formula, space group, observed, functional, shear modulus [GPa], Young's modulus [GPa]
Pb4SrTe5, Immm, -, r2SCAN+rVV10, 25, 62
Ca2OBr2, Ibam, -, r²SCAN, 9, 24
ruthenium monosulfide, P6_3/mmc, -, r²SCAN, 82, 217
NiPrSi, I4_1md, -, r²SCAN, 40, 105
PdRh3Mo2O12, Cmm2, -, r2SCAN+U, 99, 263
MgCd2ZnSb4, Pc, -, r²SCAN, 23, 59
BiBa2Li, Fm-3m, -, r2SCAN+rVV10, 13, 34
BiGeAsO6, P312, -, r²SCAN, 83, 215
Be4HgI10, P1, -, r²SCAN, 3, 7
BeRuSi, Fdd2, -, r²SCAN, 157, 385
Be4Co, I4/m, -, r²SCAN, 119, 285
VMn2Co3Ge3, Pnma, -, r²SCAN, 69, 180
Ca4GeSe5, I4, -, r2SCAN+rVV10, 34, 83
NbSc4N5, I4/m, -, r²SCAN, 179, 430
rocksalt cadmium sulphide, -, "CdS (P63mc): shear modulus 15 GPa; CdS (hexagonal, P63mc): Young's modulus 42 GPa (293 K, polycrystal average from single-crystal data)", r²SCAN, 39, 100
Fe2MgAs2, P2/c, -, r²SCAN, 31, 81